DFT results

crystal  symmetry  case  theory  remark  result
Ba4AgI5  Immm  -  r²SCAN+rVV10  -  energy above the convex hull 77 meV per atom; cohesive energy of the solid 3.48 eV per atom; Fermi-level density of states 0.19 per eV per atom; band value of the electronic specific heat coefficient 4.6 mJ/(mol K²); crystal density 4.62 g cm⁻³; formation energy per atom including spin-orbit coupling -1.532 eV per atom
cubic ScZrFeIr  F-43m  -  r2SCAN meta-GGA  -  asymptotic Curie temperature 116 K
melt-quenched amorphous Ga0.14Ge0.27Si0.13Te0.46  -  -  r²SCAN with HSE06's shift  a learned potential made the glass; this method failed a lab check: Tauc gap, between like materials  computed Tauc-plot optical bandgap 0.708 eV
Cu2MgSiS4(110) (Pmn21) on a KBiS2(10-11) (R-3m) substrate  -  -  r²SCAN+rVV10 with HSE06 band edges  this method missed its lab check  conduction band offset (Cu2MgSiS4 relative to KBiS2) 1.16 eV
hexagonal ordered W0.5Mo0.5S2  P-6m2  -  HSE06+SOC  -  intrinsic thermopower at 600 K with a scattering rate proportional to the density of states 582 uV/K; intrinsic thermopower at 900 K with a scattering rate proportional to the density of states 435 uV/K
triclinic K6Co3Cl14  P1  -  r²SCAN+U+rVV10  -  formation energy per atom -1.57 eV per atom
Mg2VN3  Cmc21  O on N's site, site 8b at 0.15 0.18 0.58, in the growth that favours it most  r²SCAN with HSE06 band edges  further charges may be stable  formation energy for EF in the middle of the band gap 0.28 eV
orthorhombic ordered IrSn0.5Ge0.5  Pmmn  -  r2SCAN meta-GGA  -  Vzz(Ir) -25.1 ×10²¹ V/m²; quadrupole asymmetry parameter for iridium 0.24; size of the Ir NMR quadrupolar coupling CQ 495 MHz; position of the highest-frequency peak in the iridium NQR spectrum 250 MHz
melt-quenched amorphous La–O (40 at.% La and 60 at.% O)  -  Ag atom occupying a La site  HSE06 hybrid DFT  this method missed its lab check; a learned potential made the glass  SD of vertical charge transition level from E_VBM across defect sites (q: -1 → 0) 0.28 eV; SD of vertical charge transition level from E_VBM across defect sites (q: -1 → -2) 0.42 eV; SD of vertical charge transition level from E_VBM across defect sites (q: -2 → -1) 0.22 eV
monoclinic CaNb3O8  Cm  -  r2SCAN meta-GGA  -  rms atomic displacement of calcium per Cartesian direction at 298 K 0.080 Å; rms atomic displacement of niobium per Cartesian direction at 298 K 0.070 Å; rms atomic displacement of oxygen per Cartesian direction at 298 K 0.101 Å
Rb2PtC2  P-3m1  -  r²SCAN shifted to the HSE06 gap  -  α at 589 nm (direct transitions only) 24 per μm
CsV2Br8  P-1  -  HSE06 hybrid DFT  -  maximum magnitude of the atomic-sphere moment μ(V) 1.78 μB